First-principles data

| Formula | Symmetry | Case | Method | Cell volume per atom [Å3/atom] |
|---|---|---|---|---|
| tetragonal ordered Hf0.5Zr0.5O2 | I41/a, no. 88 | -1% biaxial strain parallel to (001) | MACE-MPA-0 (machine-learned potential) | 11.4 |
| Pb3HgSSe3 | Cm | - | PBEsol | 27.7 |
| monoclinic TaNb10 | C2/m, no. 12 | at a pressure of 5 GPa | PET-OMat-S (machine-learned potential) | 17.8 |
| tetragonal PuNTe | P4/nmm, no. 129 | +1% biaxial strain parallel to (001) | PBEsol | 18.4 |